crystal  symmetry  case  method  result
Si2O4Se  R-3m  -  r2SCAN  ρ 2.54 g/cm3; signed distance to the hull of all other phases (positive above) 42 meV atom⁻¹; energy of cohesion 5.84 eV/atom
triclinic Ca7CuAl17Se32  P1  -  HSE06  calculated energy gap 2.7 eV
trigonal Ga8Sn3O16  P-3m1  -  r2SCAN  net spin moment 0.0 μB/atom
Hf3O3N2  Cmc21  (023) surface  r2SCAN  specific surface energy 1.4 J m-2